First-principles data

sodium pyrosilicate [P2/c], biaxial ε$_∥$ = -1%, (001) plane
functional: PBEsol
electron effective mass: 0.46 mₑ